Calculations on wurtzite GaN containing 33.3 at.% lutetium relative to total cations ((0001) film, in-plane biaxial strain +2%, a single quasi-random Ga₃₂Lu₁₆N₄₈ configuration) with r2SCAN (remark: not checked against measurements) yield a cell parameter a of 3.432 Å and a c-axis length of 5.168 Å.

With r2SCAN, we obtain for layered hexagonal (held flat) ZnS with Cd on 16.7% of the cation sites (stress-free, one quasi-random Zn40Cd8S48 cell) (remark: not checked against measurements) a cell parameter a of 4.005 Å and a c-axis length of 5.961 Å.